At the DFT-r2SCAN level, a neutral Si vacancy (4-fold site) in Pt2GeSi2 [P-1] (30-atom cell, from the pure elements) shows a defect formation energy of 1.90 eV. According to MACE-MPA-0 (machine-learned potential), Pd₃Se₂ [Cmcm, #63] has a lowest optical phonon frequency at Γ (imaginary shown as negative) of -49.49 cm^-1. At the DFT (LDA) level, Mo₆Ni₇ [R-3m, #166] shows a mean density of states in a window of roughly ±0.4 eV centred on EF of 1.194 states/eV per atom. At the r2SCAN+D3(BJ)-ATM level, the (100) surface of CaCuSn [P4/nmm] (11.1 Å film) shows an electron work function of 3.58 eV. According to DFT-HSE06, the (0 1 0) face of Al₂B₃As₃Sb₂ [Imm2, #44] (5.6 Å thin film) (remark: doubtful: the cells may differ in a second way, such as a distortion that only some of them made, so their differences needn't come from the stated change) has an electron work function of 4.66 eV. According to r2SCAN+D3(BJ)-ATM+SOC, Ru3PtAl4 [Pmmm] has a mean density of states in a window of roughly ±0.4 eV centred on EF of 0.499 states/eV per atom. According to DFT-HSE06, vanadium-site Nb (Nb_V) in CaV₂O₅ [Pmmn, #59] (with 12.5% niobium) (remark: not the ground state) has a calculated E_LUMO − E_HOMO of 0.101 eV, a net spin magnetisation per cell of 6.001 Bohr magnetons and a max. atomic spin moment ms of 0.998 Bohr magnetons. According to HSE06+D3(BJ), a neutral missing S atom (V_S) (site 1 of 4) in ordered Sn₀.₈Ge₀.₂S₀.₈Se₁.₂ [P3m1, #156] (45 atoms per supercell, pure elements as reference) (remark: doubtful: it includes the strain energy of another functional's geometry) has a defect formation energy of -0.39 eV. At the HSE06+BSE level, SrH₂F₄ [Fddd, #70] shows an extinction coefficient at 193 nm of 0.000. According to DFT-PBEsol, the (0 0 1) face of SrRuPb₂O₆ [P2₁/c, #14] (8.3 Å thin film) has a mean nearest-neighbour distance of 2.034 Å, a slab thickness between the outermost nuclei of 7.766 Å and a minimum interatomic distance of 1.788 Å. At the DFT-r2SCAN level, YAgSnPbS4 [P2/m] shows a me* of 0.34 m₀. At the DFT-HSE06 level, ZrWCoSi2 [I-4m2] shows a mean density of states in a window of roughly ±0.4 eV centred on EF of 0.370 states/eV per atom, a spin polarisation near the Fermi level of 1.99 % and a max. atomic spin moment ms of 1.902 Bohr magnetons.